Computed values

RhSi (rhodium silicide) (space group Pnma, No. 62), missing rhodium atom
functional: PBEsol + transition-state theory with r2SCAN vibrations
remark: the same calculation in r2SCAN missed its lab check on diffusion in compounds; a lower path may exist
log10 of the defect's own diffusion coefficient in cm²/s at 300 °C (along b): -24.8

CdAu$_3$ (space group Pm-3m, No. 221), (110)-oriented single crystal, current direction [001], completely diffuse boundary scattering at the surfaces
functional: r2SCAN + a Boltzmann size-effect model
remark: not checked against measurements; its bulk resistivity comes from a calculation that missed its lab check
square-wire resistivity at 295 K (5 nm wide): 24.8 μΩ cm
square-wire resistivity at 295 K (10 nm wide): 15.3 μΩ cm
square-wire resistivity at 295 K (20 nm wide): 10.5 μΩ cm

α-cristobalite SiO$_2$(101) slab with single (Q3) silanols at a coverage of 4.9 nm⁻², N atom (in C16H36MgN4; bonded to H and 2 C; donating an H bond to O; one of 2 alike) of reacted bis(N,N'-diisopropylacetamidinato)magnesium (turned into C16H36MgN4 (with H2 from the slab, on O)), surface concentration Γ = 0.61 nm⁻²
functional: r2SCAN ΔSCF on r2SCAN+rVV10 geometries
remark: not checked against measurements; other products may be lower
core-level N 1s binding-energy shift (relative to N bonded to 2 C and Mg in gaseous Mg(iPr-amd)2): 2.31 eV
initial-state part of the N 1s shift (relative to N bonded to 2 C and Mg in gaseous Mg(iPr-amd)2): 2.66 eV
final-state (screening) part of the N 1s shift (relative to N bonded to 2 C and Mg in gaseous Mg(iPr-amd)2): -0.35 eV

wurtzite Al0.83Sc0.17N with Lu on 12.5% of the cation sites, stress-free, one quasi-random Al34Sc8Lu6N48 cell, uniform polarization reversal through the layered hexagonal structure
functional: r2SCAN meta-GGA
remark: not checked against measurements
switching barrier: 135.3 meV per formula unit
energy of the reversed state relative to the start, with the dopants left in place: -0.3 meV per formula unit
spontaneous polarization (half the charge switched along c): 112.4 μC/cm²

reaction Ir(MeCp)(cod)* → Ir(cyclo[CCH2CH2CHCHCH2CH2CH])(MeCp)* + H* on Ir(111) precovered with 1.2 (MeCp) per nm², 1.61 nm² cell, cod: 1,5-cyclooctadiene
functional: RPBE//rev-vdW-DF2
remark: the barrier may be too high, as the path starts above the reactants' lowest state; the reactant is unbound in this method, so this means little
activation barrier from the adsorbed reactant: 2.35 eV

amorphous Al$_2$O$_3$ surface bearing 7.2 OH groups per nm², reaction Zr(NMe2)4 → Zr(NMe2)3* + NMe2* (Zr(NMe2)4 = tetrakis(dimethylamido)zirconium), 1.11 nm² periodic slab model
functional: HSE06-D3(BJ)//r2SCAN+rVV10
remark: r2SCAN+rVV10 missed its lab check on barriers; crowded by its periodic images; one patch of a glass that a learned potential made; other bonds change too; the saddle may be that of another motion; the slab has a lower form
transition-state energy (relative to the separated reactants): -1.10 eV

the gas-phase reaction CoCp(CO)2 + NH3 → Co(NH2)(CO)2 + CpH
functional: transition-state theory on ωB97M(2)//ωB97M-V
remark: not checked against measurements; the saddle lies below the separated products; far from the other functionals; a ground state's spin is unsure; the products need a change of spin; the barrier from the reactants' complex may be much higher
log10 of the rate per molecule in s⁻¹ under 100 Pa of the co-reactant (200 °C): -29.9
log10 of the rate per molecule in s⁻¹ under 100 Pa of the co-reactant (300 °C): -22.9
log10 of the rate per molecule in s⁻¹ under 100 Pa of the co-reactant (400 °C): -18.0

first transition state in the aqueous cleavage of the Si-H bond of Si(OH)3-H by HF2⁻, 3 further explicit waters, etchant at 1 mol/L, associative path; at this point: Si-F forms and H transfer
functional: ωB97M-V/SMD//B3LYP-D4
Si-H Wiberg bond order (bond to the leaving group): 0.82
intrinsic atomic orbital charge on the central Si: 1.67 e
intrinsic atomic orbital charge on the leaving H: -0.25 e
Si-F Wiberg bond order (forming bond): 0.22

β-gallium oxide (space group C2/m, No. 12), beryllium-on-gallium substitution, 4i Wyckoff site, 4 O neighbours, mean distance 1.85 Å
functional: HSE06 hybrid DFT
distance from the Be atom to its nearest neighbour, O (charge 0): 1.62 Å
displacement of the Be atom from the lattice site (charge 0): 0.25 Å
distance from the Be atom to its nearest neighbour, O (charge -1): 1.64 Å
displacement of the Be atom from the lattice site (charge -1): 0.07 Å

Al(CH$_3$CH(CH$_2$)CH$_3$)(Me-amd)(ads) → Al(CH$_3$CH(CH$_2$)CH$_3$)(ads) + Me-amd(ads) on IrAl(110) (Al/Ir termination), Me-amd: N,N'-dimethylacetamidinate
functional: RPBE//rev-vdW-DF2
remark: this method puts whole depositions too far uphill
reaction energy (each species adsorbed separately): -0.13 eV

TiO$_2$ in the rutile structure with Mg on 1 of the Ti sites and 1 O site left vacant in 8 formula units, most stable arrangement found, (110)-oriented film, +2% in-plane biaxial strain, P1 symmetry, axes of the ideal rutile cell, a ≤ b
functional: r2SCAN+rVV10
remark: not checked against measurements; for one orientation of the dopants; undoped rutile TiO2 comes out much too soft; includes local shifts around the defects
mean polar displacement of Ti along a: 0.032 Å
mean polar displacement of Ti along b: 0.045 Å
mean polar displacement of Ti along c: 0.068 Å

ZnO:Li,Ga (4.17 and 4.17 cat%, respectively), layered hexagonal structure with the layers fixed flat, fully relaxed, single Zn$_{44}$Li$_2$Ga$_2$O$_{48}$ SQS
functional: r2SCAN+rVV10
remark: not checked against measurements
lattice constant a: 3.406 Å
lattice constant c: 4.431 Å

Li2Pd (space group P6/mmm)
functional: HSE06 hybrid DFT
remark: not checked against measurements; the lattice has imaginary phonons at 295 K in one or more functionals
Fermi surface area summed over both spins: 24.2 Å⁻²
mean Fermi velocity: 10.8 ×10⁵ m/s
density of states at the Fermi level: 0.200 states/(eV atom)

a-InGaZnO (In:Ga:Zn = 1:3:6), O atom (bonded to 1 In, 1 Ga and 1 Zn at 1.80 to 2.02 Å), defect-free, melt-quenched sample 3
functional: r2SCAN meta-GGA
remark: such values missed their lab check; a learned potential made the glass
quadrupole coupling C_Q of ¹⁷O: 4.17 MHz
field-gradient asymmetry η: 0.33

the gas-phase dissociative electron attachment e⁻ + Mo(MeCp)(CO) → Mo(CO) + MeCp⁻
functional: ωB97M-V//ωB97X-D3(BJ)
remark: not checked against measurements; a ground state's spin is unsure
thermochemical threshold energy at 0 K: 2.49 eV

gas-phase dissociative ionization e⁻ + SnMe(OH) → Sn(OH) + CH3⁺ + 2 e⁻
functional: r2SCAN-D4//ωB97X-D3(BJ)
remark: not checked against measurements
thermochemical threshold energy at 0 K: 12.43 eV

bilayer of α-In2Se3-type In2S3 (fourfold side down) sliding from AbBcA BaAcB to AbBcA CbBaC stacking, anion positions in capital letters, lowest atomic plane first
functional: rev-vdW-DF2
remark: not checked against measurements; rough, as the gap is nearly or fully closed; a layer's own planes slip at some shifts, so it may keep its form only by symmetry; sensitive to the choice of valence shells
interlayer binding energy (in AbBcA BaAcB stacking): 16.42 meV/Å²
peak interlayer shear stress (out of AbBcA BaAcB stacking): 344 MPa

amorphous In-Ga-Zn oxide (In:Ga:Zn = 10:1:1), O atom (bonded to 4 In; 2.79 Å from the defect) at an O vacancy holding one H (charge -1; as H on metal; the missing O was bonded to 2 In and 1 Ga; nearest metals Ga at 2.0 Å, In at 2.7 Å, In at 3.0 Å, In at 3.1 Å and In at 3.4 Å)
functional: r2SCAN meta-GGA
remark: not checked against measurements; a learned potential made the glass; it may ionize in a larger cell; metals trap two of the electrons, and in HSE06 such forms are almost never as stable as charge +1; includes a lasting rearrangement of the glass; without the cell's charged background, about 0.2 eV higher per unit of positive charge; with the core hole its sign may differ
initial-state O 1s binding-energy shift (relative to its element's mean in the defect-free film): 1.08 eV
initial-state O 1s binding-energy shift (relative to the same atom without the defect): 0.63 eV

O-vacancy defect in amorphous InGaZnO$_4$, 3-site average, local environment of the O site: 1 In, 2 Ga, 1 Zn
functional: HSE06 hybrid DFT
remark: a learned potential made the glass; not checked against measurements
lowest single-hop barrier (charge +2, the vacancy moves): 0.68 eV

CoAl (cobalt aluminide) (space group Pm-3m, No. 221), freestanding NW (wire axis ∥ [100], D = 0.78 nm), Al$_6$Co$_6$ per period, 12 atoms in total
functional: RPBE on rescaled PBEsol geometries
remark: this method missed its lab check on elements' work functions
work function: 4.16 eV

the gas-phase dissociation Ti(CF3)Cl3⁺ (rearranged) → TiCl3 + CF3⁺
functional: ωB97M-V//ωB97X-D3(BJ)
remark: not checked against measurements
dissociation energy at 0 K: 0.65 eV

CO adsorbed on bare monoclinic HfO2(001), coverage 0.95 per nm², intact
functional: r2SCAN+rVV10
remark: the surface is metastable, as it has a lower form; a bond of the surface opens
net Bader charge on the adsorbate: -0.09 e
vacuum level shift on adsorption: 0.22 eV

supported cluster of 5 aluminum atoms on bare β-Mo$_2$N(001), minimum-energy configuration found, non-reacted with the surface
functional: DFT (PBEsol)
remark: the same calculation in r2SCAN+rVV10 missed its lab check
binding energy per atom against isolated adatoms (positive if bound): 0.20 eV
energy to detach one atom as an isolated adatom: 0.30 eV
energy per atom relative to the bulk metal: -0.55 eV
binding energy per atom against free atoms (positive if bound): 4.36 eV
energy to split into adsorbed clusters of 3 and 2 atoms: 0.56 eV

4H-SiC (space group P63mc), Cr on Si's site, on the 2b site with 4 C neighbours at a mean 1.89 Å
functional: r2SCAN meta-GGA
local moment on the Cr atom (charge -1, in its PAW sphere): 2.38 μB

Mo(PF$_2$)(PF$_3$)* dissociation into Mo(PF$_3$)* and PF$_2$* on Mo(110)
functional: rev-vdW-DF2
remark: this method missed its lab check
activation barrier from the adsorbed reactant: 0.26 eV

surface reaction MoO$_2$Cl$_2$(ads) + H(ads) → MoO$_2$Cl(ads) + HCl(ads) on Si-terminated hexagonal MoSi$_2$(10-11)
functional: r2SCAN+rVV10//rev-vdW-DF2
remark: the same calculation in rev-vdW-DF2 missed its lab check; the saddle is only one stage's, and another may be higher; DFT didn't follow the whole path
activation barrier from the separately adsorbed reactants: 1.63 eV

non-polar orthorhombic (Pbcn) HfO2 with Ce on 6.25% of the cation sites, with the dopants filling adjacent cation planes in turn, normal to the polar phase's c axis, stress-free, Hf30Ce2O64 cell
functional: r2SCAN+rVV10
remark: not checked against measurements
energy relative to the polar Pca21 phase: 64.3 meV per formula unit

ordered Ge$_{0.25}$Si$_{0.75}$ (space group P-4m2, No. 115), iridium-on-silicon substitution, ordered alloy, Wyckoff position 1c coordinated by 4 Si atoms at 2.36 Å on average
functional: r2SCAN with HSE06 band edges
remark: this method missed its lab check
highest stable charge: 1 e

third transition state in the aqueous cleavage of the Si-N bond of Si(NH2)2F-NHSiH3 (a cluster model of silicon nitride) by F⁻ with NH4⁺, 3 further explicit waters, etchant at 1 mol/L, its parts already together, associative path; at this point: Si-N breaks
functional: ωB97M-V/SMD//B3LYP-D4
Si-N Wiberg bond order (bond to the leaving group): 0.05
intrinsic atomic orbital charge on the central Si: 1.95 e
intrinsic atomic orbital charge on the leaving N: -1.02 e

SiI$_4$ on H-covered Ru(0001) (θ_H = 1 ML, fcc hollows), coverage 0.99 × 10¹⁴ cm⁻², molecular state
functional: r2SCAN+rVV10
remark: at best metastable, as a reacted form is lower in r2SCAN+rVV10
net Bader charge on the adsorbate: 0.03 e
work function change on adsorption: -0.19 eV

a free-standing (100) film of 6 cation layers cut from polar orthorhombic (Pca21) Hf0.5Zr0.5O2, polar axis c, Hf and Zr in alternate planes, with 1 × (O replaced by NH) on each face per 26 Å² cell
functional: HSE06 on r2SCAN+rVV10 geometries
remark: this method missed its lab check; sensitive to the arrangement of H; the k-mesh can miss a band edge
ionisation energy (from the bulk band edge, polarization's positive face): 7.46 eV
ionisation energy (from the bulk band edge, polarization's negative face): 7.68 eV

Ta(cyclo[CCHCHCHCH])* dissociation on Si-terminated TaSi$_2$(10-12) (forming Ta* + cyclo[CCHCHCHCH]*)
functional: r2SCAN+rVV10//rev-vdW-DF2
remark: the same calculation in rev-vdW-DF2 missed its lab check
activation barrier from the adsorbed reactant: 3.40 eV